First-principles data

amorphous In2O3, In atom (bonded to 6 O; 3.56 Å from the defect) at an O vacancy with one H 2.8 Å away (charge -1; as H on metal; the missing O was bonded to 4 In; the metals nearest to the vacant site are In at 1.8 Å, In at 2.1 Å, In at 2.1 Å, In at 2.6 Å and In at 3.7 Å) by r²SCAN (remark: not checked against measurements; a learned potential made the glass; it may ionize in a larger cell; metals trap two of the electrons, and in HSE06 such forms are almost never as stable as charge +1; without the cell's charged background, about 0.2 eV higher per unit of positive charge; with the core hole its sign may differ) => initial-state In 1s core-level binding energy shift relative to the In average in the defect-free film -0.03 eV, defect-induced initial-state shift in the In 1s binding energy of the same atom 0.16 eV
wurtzite AlN [P63mc], Ca on Al's site next to a vacancy of Al, net spin 0 μB at charge 0 and 1 μB at charge -1 by DD-r2SCAN (remark: a lower electronic state was found; such barriers missed their lab check, and real ones can be far lower) => non-radiative electron-capture barrier by Marcus theory, starting from charge state 0 1.90 eV, classical hole-capture energy barrier from the crossing of the configuration-coordinate curves, initial charge -1 0.68 eV, Marcus barrier height for hole trapping at the defect with charge -1 0.33 eV
wurtzite GaN [P63mc], Mg on Ga's site next to interstitial Be, charge +1, Cs symmetry, local vibrational mode: the 3rd highest of 8, mostly of atoms other than the defect's Be, in a phonon gap by HSE06 at r2SCAN's lattice (remark: its lab check passed, but had no case like this) => harm. freq. 506 1/cm
near-interface N_O in a-SiO₂/a-InGaZnO₄ (model 2), 3.5 Å into the amorphous InGaZnO4 from interface 1 by HSE (remark: one site in one model; one charge is only metastable; the glass itself may hold the carrier; includes a wider rearrangement of the stack; an unsure charge correction; this method missed its lab check) => (+5/+4) charge transition level above the VBM of amorphous InGaZnO₄ 2.79 eV, (+4/+3) charge transition level above the VBM of amorphous InGaZnO₄ 3.09 eV
a-In-Zn-O (cation ratio In:Zn = 2:1), 48 In atoms, defect-free, quenched sample 5 by LAK on r2SCAN geometries (remark: such values missed their lab check, which had only other elements; a learned potential made the glass) => site-averaged absolute value of C_Q for ¹¹⁵In (all In sites) 186 MHz, magnitude of the ¹¹⁵In quadrupole coupling constant C_Q averaged over the 21 atoms with 5 O nearest neighbors 200 MHz, magnitude of the ¹¹⁵In quadrupole coupling constant C_Q averaged over the 26 atoms with 6 O nearest neighbors 166 MHz
α-cristobalite SiO₂(101) surface with 4.9 single silanol groups per nm², C atom (in C7H17HfN2O2; bonded to 2 H, N and C; one of 2 alike) of the adsorbed product of the step O-Hf(NEtMe)3* + HCOOH → O-Hf(NEtMe)2(O2CH)* + HNEtMe (earlier: Hf(NEtMe)4 binds at O-H and loses NEtMe as HNEtMe), coverage 0.61 per nm² by r2SCAN on r2SCAN+rVV10 geometries (remark: the product may have lower forms) => Bader effective charge of carbon in the ground state 0.39 e, Q_Bader of C (final state, incl. core-hole charge) -0.73 e, increase in the adsorbate's Bader electron population with the core hole (an overestimate of the charge transfer) 0.07, initial-state ΔBE(C 1s) range across like atoms (max − min) 0.17 eV
dissociation of adsorbed HCl into Cl* and H* on Rh(211) at a Cl precoverage of 5.6 nm⁻², 1.07 nm² cell by optB88-vdW//rev-vdW-DF2 (remark: not checked against measurements) => ΔE_rxn (species adsorbed separately) -0.45 eV
gas-phase oxidative addition of SiH₂Cl₂ to Rh(Me-amd)(CO), giving Rh(Me-amd)(SiH₂Cl)Cl(CO), Me-amd: N,N'-dimethylacetamidinate by ωB97X-D3(BJ) => product Si-Cl distance for the bond that was broken 2.65 angstrom, Mayer bond order (MBO) of the cleaved Si–Cl bond in the product 0.27, length of the new rhodium–silicon bond in the reaction product 2.26 angstrom, BO_Mayer(Rh–Si) of the new bond in the product 0.95, length of the new rhodium–chlorine bond in the reaction product 2.33 angstrom, BO_Mayer(Rh–Cl) of the new bond in the product 0.78
HfZrO4 [Pc], W on Hf's site next to a vacancy of O, polar orthorhombic phase, Hf and Zr in alternate (001) planes, charge 0, spin 1, on the O site with 2 Hf and 2 Zr at a mean 2.19 Å, about C1 symmetry, nucleus: Zr with 7 O at 2.04 to 2.29 Å, 3.46 Å from the atom with the most spin by DD-PBE0 on HSE06 geometries (remark: hardly checked against measurements for such a metal; the isotropic part is numerically unsure by about 3 MHz; the isotropic part lacks core polarization) => isotropic component of the ⁹¹Zr hyperfine tensor -5.62 MHz
gas-phase dissociative electron attachment e⁻ + Ge(OH)(iPr-amd) → Ge(OH) + iPr-amd⁻, iPr-amd: N,N'-diisopropylacetamidinato by PBE0-D3(BJ)//ωB97X-D3(BJ) (remark: not checked against measurements) => thermodynamic threshold energy at 0 K 1.90 eV
c-CH(O)CHCHCHCHCH/W(110) by RPBE//rev-vdW-DF2 (remark: the same calculation in rev-vdW-DF2 missed its lab check) => energy of formation from H₂O(g), CH₄(g) and H₂(g) 6.49 eV
polar Pca2_1 Hf₀.₅Zr₀.₅O₂(001) slab between the (110) faces of two tungsten electrodes shorted together, 8 cation planes thick, ordered alloy, bcc W strained to fit the film, abrupt single-domain model, polarization counted from cubic fluorite, with V in place of all the outermost cations and 1/2 O added for each outermost cation at its top interface, polarized toward the top interface by LDA on r2SCAN+rVV10 geometries (remark: the same calculation in HSE06 missed its lab check; sensitive to spin) => electron barrier height for polarization directed away from the interface 1.29 eV, φBn at the interface where P points from the film into the electrode 2.16 eV, Φp (P pointing away from the interface) 2.72 eV, p-type SBH (polarization into the interface) 1.85 eV
subsurface F_i at the Si/Ti-terminated C54-TiSi₂(131) surface, axes a < b < c, the most weakly bound atom of an adsorbed layer of 5.4 F atoms/nm² (4 per cell), with the others left on the surface, most stable site up to 2.15 Å deep by rev-vdW-DF2 => greatest distance moved by a host atom under the combined influence of the cell's F atoms 1.21 angstrom, host-lattice strain energy per cell due to all F atoms 2.22 eV
Al(CH3)2 adsorbed on Al/Co-terminated CoAl(110) precovered with 3.3 PF3 per nm², 0.91 nm² cell by rev-vdW-DF2 (remark: this method missed its lab check on clean surfaces; an adsorbed state may be short-lived) => formation energy referenced to solid Al and gas-phase CH₄ and H₂ -0.01 eV, change in adsorption energy relative to the clean surface (positive = weaker binding) 0.05 eV
1T-hafnium disulfide [P-3m1], hafnium-site gadolinium (GdHf), with the pure elements as reservoirs by HSE (remark: a hybrid suits this metal reservoir poorly; the guest's 4f shell is frozen; not checked against measurements) => formation energy with the Fermi level at midgap 0.28 eV, preferred defect charge q with the electron chemical potential at mid-gap -1 e, ΔEf(q = -1) with the Fermi energy at the VBM 1.22 eV
zinc-blende aluminum phosphide [F-43m], aluminum-site tantalum (TaAl), charge +2 by GGA-PBEsol (remark: from a small supercell, whose images affect the defect strongly) => onsite force constant Φii of the tantalum atom along any direction 18.9 eV/Å²
amorphous In-Ga-Zn oxide (In:Ga:Zn = 5:1:3), Zn atom (neighbours O at 1.95, 1.99, 2.01 and 2.01 Å; nearest metal In at 3.07 Å; 2.89 Å from the defect) at an O vacancy (charge +2; the missing O was bonded to 2 In and 1 Ga; nearest metals In at 1.4 Å, In at 2.5 Å, Zn at 2.9 Å, Ga at 3.0 Å and Zn at 3.3 Å) by r²SCAN (remark: such values missed their lab check; a learned potential made the glass; includes a lasting rearrangement of the glass) => ⁶⁷Zn NQCC (C_Q) -13.3 MHz, η (EFG) 0.64
aqueous species Rh(C₃H₄N₂)(H₂O)₅³⁺, octahedral, singlet, ligand bound by 1 ring N, protonated at ring N; ligand, in any protonation state: pyrazole by ωB97M-V/SMD//B3LYP-D4 with no outer waters => highest occupied orbital eigenvalue εH -10.146 eV, LUMO energy (may be a diffuse state) -0.766 eV, gas-to-solution transfer energy (continuum solvent model) -1859.6 kJ mol⁻¹, dipole moment relative to the centre of mass 11.88 D
θ-TaN(0001), with a full layer of NH in the places of the next N, band of the bend of NH bonded to three Ta (mixed with the symmetric Ta-N stretch of NH bonded to three Ta; the 2nd highest in wavenumber of 3 such; 10 modes per cell), 0.9 nm² cell by rev-vdW-DF2 (remark: such values missed their lab check in r2SCAN+rVV10; an idealized termination) => intensity-weighted band center in the harmonic approximation 716 1/cm
InN(0001) with H background coverage around the reaction site, reaction In(CH3)3(g) + NH2* → NH(In(CH3)2)* + CH4(g) (exchange with a surface group; the two bonds swap partners) at a surface In atom, H on three top atoms in four, a neighbouring In bears H, 1.30 nm² cell by transition-state theory on HSE06-D3(BJ)//r2SCAN+rVV10 (remark: not checked against measurements; a lower path may exist; the surface rearranged as it relaxed) => log10 k (s⁻¹) for barrier crossing from the adsorbed state, 400 °C 3.2, log10 k (s⁻¹) for barrier crossing from the adsorbed state, 550 °C 4.8, log10 k (s⁻¹) for barrier crossing from the adsorbed state, 700 °C 5.9
HfF4(-111), reaction Hf* + 4 F* + 2 C2H6(g) → Hf vacancy + HfF2(C2H5)2(g) + 2 HF(g) at a top Hf atom (originally bonded to 6 F), 1.78 nm² cell by rev-vdW-DF2//r2SCAN+rVV10 (remark: r2SCAN+rVV10 missed its lab check on which materials etch) => total reaction energy per atom removed 7.06 eV
hydroxylated bixbyite Y2O3(111), with 3.1 bridging OH per nm², band of the O-H stretch of OH bonded to three Y (one mode per cell) at the reacting site after the step O-H* + MoO2Cl2 → O-MoO2Cl* + HCl, 1.9 nm² cell by GGA-PBEsol (remark: not checked against measurements; the product may have lower forms) => surface-normal component of the infrared intensity per cell 21 km/mol
reaction Ru(cymene)(tmm)* → Ru(cyclo[C(C(CH3)2)CHCHC(CH3)CHCH])(tmm)* + H* on Ru(0001) precovered with 1.9 tmm per nm², 1.59 nm² cell, cymene: p-cymene, tmm: trimethylenemethane by harmonic transition-state theory on RPBE//rev-vdW-DF2 (remark: the barrier may be too high, as the path starts above the reactants' lowest state; any barrier to entering the layer is left out; may be too fast, as any rise to the separated fragments isn't counted) => log10 γ (reaction probability per gas-phase collision with the surface, no blocking by the layer, 300 °C) -37.7
isolated slab with 6 metal-atom layers built from bulk P21/c ZrO₂ in the (-111) orientation, with 2 H2O taken up on each face, doped with 2 N for O and 1 O vacancy per 44 Å² cell, dopants in the outermost cation layer by one-shot HSE06 on r2SCAN+rVV10 orbitals and geometries (remark: the same calculation in r2SCAN+rVV10 missed its lab check) => seg. energy w.r.t. film centre (negative = favourable) -1.906 eV per N